Simulation summary

* AgPtTe4 (No. 164): r²SCAN+rVV10 modulus of rigidity (G) 24 GPa, Young's modulus E 66 GPa
* BaNiO2 (No. 63): r²SCAN+rVV10 modulus of rigidity (G) 35 GPa, Young's modulus E 93 GPa
* NiTiN (No. 129): r2SCAN modulus of rigidity (G) 133 GPa, Young's modulus E 338 GPa
* LuPd2Si2 (No. 139): r2SCAN modulus of rigidity (G) 54 GPa, Young's modulus E 143 GPa
* AcGa2Si2 (No. 139): r2SCAN modulus of rigidity (G) 20 GPa, Young's modulus E 54 GPa
* Hf3V3Ga2B (No. 189): r2SCAN modulus of rigidity (G) 104 GPa, Young's modulus E 255 GPa
* PdTl2 (No. 140): r2SCAN modulus of rigidity (G) 17 GPa, Young's modulus E 47 GPa
* HgNpO4 (No. 65): r2SCAN modulus of rigidity (G) 26 GPa, Young's modulus E 70 GPa
* MgTi2O2 (No. 166): r2SCAN modulus of rigidity (G) 120 GPa, Young's modulus E 297 GPa
* ScNi2B2 (No. 15): r2SCAN modulus of rigidity (G) 66 GPa, Young's modulus E 177 GPa
* V3B2 (P4/mbm): r2SCAN modulus of rigidity (G) 214 GPa, Young's modulus E 508 GPa
* Sr3Ni2O5Cl2 (I4/mmm): r2SCAN modulus of rigidity (G) 38 GPa, Young's modulus E 94 GPa
* HfFe3B2 (No. 191): PBE modulus of rigidity (G) 96 GPa, Young's modulus E 254 GPa
* MgHf3Re2 (No. 123): r2SCAN modulus of rigidity (G) 67 GPa, Young's modulus E 168 GPa
* BaCrPa2CN4 (Immm): r2SCAN modulus of rigidity (G) 102 GPa, Young's modulus E 256 GPa
* SbO2F (No. 62): r²SCAN+rVV10 modulus of rigidity (G) 35.1 GPa, Young's modulus E 88.1 GPa